[HSE06+D3] SrBi2Se2S2 (R-3m): formation energy = -1.0 eV/atom